{"formula": "fluorite-type PtAl2", "sg": "Fm-3m", "case": "(110) surface, 12.6 Å film", "xc": "rSCAN", "work function φ [eV]": 4.6}
{"formula": "TiMoS4", "sg": "P-6m2", "case": "P substituting for S (next to 3 Mo), 1 in 16", "xc": "DFT (LDA)", "substitutional energy [eV]": 1.8}
{"formula": "Al4P3As", "sg": "Cm", "xc": "HSE06@PBE", "calculated lowest direct band-gap energy E_dir [eV]": 2.438}
{"formula": "SnSiGe2O8", "sg": "P-1", "xc": "DFT-PBEsol", "average distance from Ge to its 6 nearest neighbors [Å]": 1.906}
{"formula": "Cu₂CaSrO₄", "sg": "I4/mmm, No. 139", "xc": "DFT-PBE", "DOS near EF (about ±0.4 eV) [states/eV per atom]": 0.206}
{"formula": "(010)-oriented ZnCd₂MgS₄ surface", "sg": "Cm, No. 8", "case": "6.0 Å thick film", "xc": "PBEsol+D3", "calculated lowest direct band-gap energy E_dir [eV]": 2.664}
{"formula": "ZrHfAl₄C₅", "sg": "R3m, No. 160", "case": "neutral aluminum vacancy defect (site 1 of 4), 33-atom supercell, referenced to the pure elements", "xc": "DFT-r2SCAN", "formation energy [eV]": 6.7}
{"formula": "beta-Si₃N₄", "case": "nitrogen-site carbon (site 1 of 2), 1 out of 16", "xc": "DFT-r2SCAN", "substitutional energy [eV]": 3.6}
{"formula": "(100)-oriented AgThPO surface", "sg": "P4/nmm, No. 129", "case": "7.9 Å thick film", "xc": "DFT-r2SCAN", "EA [eV]": 3.0}
{"formula": "(101̄0)-oriented Al₃Cu₂ surface", "sg": "P3̄m1, No. 164", "case": "14.4 Å thick film", "xc": "DFT-r2SCAN", "work function φ [eV]": 4.7}
{"formula": "Ba2SrTiMoO8", "sg": "R3m", "xc": "DFT-PBEsol", "density ρ [g/cm^3]": 5.020, "mean NN distance [Å]": 1.949, "a [Å]": 5.862, "c-axis length [Å]": 21.14, "average distance from Sr to its 4 nearest neighbors [Å]": 2.579}
{"formula": "Bi₂NiPd", "sg": "P3̄m1, No. 164", "xc": "MACE-MPA-0 (machine-learned potential)", "lowest zone-center optical phonon frequency (negative if imaginary) [cm⁻¹]": 77.40}
{"formula": "Ge4SiC3", "sg": "P3m1", "case": "(11-20) surface, 5.0 Å film", "xc": "PW91", "work function φ [eV]": 4.5}
{"formula": "Cs₂H₂SeSO₈", "sg": "Pc, No. 7", "xc": "DFT-PBEsol", "density ρ [g/cm^3]": 3.560, "mean NN distance [Å]": 1.604, "a [Å]": 8.266, "b [Å]": 5.927, "c-axis length [Å]": 11.18, "conventional-cell β [deg]": 120.3}
{"formula": "(112̄0)-oriented Cd₂NF surface", "sg": "R3̄m, No. 166", "case": "5.2 Å thick film", "xc": "DFT (LDA)", "DOS near EF (about ±0.2 eV) [states/eV per atom]": 0.492}
{"formula": "LiScBiNbO6", "sg": "Pm", "xc": "DFT-PBE", "remark": "doubtful", "me* [mₑ]": 1.45}
{"formula": "Al₃Ga₂InN₆", "sg": "Cm, No. 8", "xc": "PET-OMat-S (machine-learned potential)", "heat of formation [eV/atom]": -0.9}
{"formula": "MoTaSe₄", "sg": "Cm, No. 8", "case": "atomically thin sheet, 1 monolayer", "xc": "rev-vdW-DF2", "DOS near EF (about ±0.2 eV) [states/eV per atom]": 0.609}
{"formula": "BeSiCO", "sg": "Pmm2, No. 25", "xc": "RPBE", "calculated largest Eg near the Fermi energy [eV]": 0.708, "calculated HOMO-LUMO gap [eV]": 0.708}
{"formula": "Sb₄P₃Cl₃", "sg": "Pm, No. 6", "case": "chlorine-site sulfur (site 6 of 6), x_S = 16.7%", "xc": "DFT-r2SCAN", "DOS near EF (about ±0.4 eV) [states/eV per atom]": 0.152}
{"formula": "Al₂NiLi", "sg": "Fm3̄m, No. 225", "xc": "DFT-PBE", "a [Å]": 5.888}
{"formula": "In3AlN4", "sg": "Pm", "xc": "DFT-PBEsol", "volume [Å^3/atom]": 14}
{"formula": "ZrC", "sg": "P63/mmc", "xc": "optB86b-vdW", "remark": "doubtful", "DOS near EF (about ±0.4 eV) [states/eV per atom]": 0.181}
{"formula": "2H-SnS₂", "case": "atomically thin sheet, 1 monolayer", "xc": "vdW-DF-cx", "remark": "doubtful: it includes the strain energy of another functional's geometry", "heat of formation [eV/atom]": -0.5}